Simulation summary

Formula; Space group; Theory; Remark; Formation energy [eV/atom]
PdIr2Si2; P-3m1, no. 164; RPA@r2SCAN; doubtful: it includes the strain energy of another functional's geometry; -0.48